Simulation summary

crystal & symmetry & functional & CIE L* & a* & CIE b* & C* \\
\hline
Ca2Al5 & No. 12 & r2SCAN & 84 & 0.00 & -1 & 1 \\
Sc3TiNi8 & No. 160 & r2SCAN & 84 & 2 & 9 & 9 \\
WMnCo2 & No. 123 & r2SCAN & 78 & -2 & -3 & 4 \\
Yb2CuGe6 & No. 38 & r2SCAN & 82 & 2 & 2 & 3 \\
Nb2MnRu & No. 225 & r2SCAN & 84 & 0.00 & 2 & 2 \\
Y3AuZn8 & No. 160 & r2SCAN & 82 & 2 & 3 & 3 \\
Ag2InGa2 & C2/m & r2SCAN & 89 & -1 & -3 & 3 \\
KPaS2 & R-3m & r2SCAN+rVV10 & 51 & 15 & 16 & 22 \\
CaLa3Cu2 & No. 26 & r2SCAN & 83 & -4 & 11 & 11 \\
Zr3Ir2Zn3 & No. 189 & r2SCAN & 78 & 2 & -2 & 3 \\
Mg4RuPtGe2 & No. 187 & r2SCAN & 75 & 1 & 1 & 1 \\
YGaAl & No. 62 & r2SCAN & 78 & 0.00 & 0.00 & 0.00 \\